| compound | symmetry | theory | remark | electronic density of states near the Fermi level (within about 0.4 eV) [states/eV per atom] |
|---|---|---|---|---|
| iridium selenide Ir3Se8 | R-3 | DFT (PBE) | doubtful | 0.291 |